First-principles data

With r2SCAN meta-GGA, we obtain for NbMg30CuO32 in P4/mmm, no. 123 a volume of 9 Å³/atom.
With r2SCAN+U, we obtain for MnAg4Cl7 in P1, no. 1 a volume of 22 Å³/atom.
Calculations on Mn2Co3Al in Cmmm with r2SCAN meta-GGA yield a volume of 11 Å³/atom.
With r2SCAN+U, we obtain for SnMn3O8 in P63mc, no. 186 a volume of 11 Å³/atom.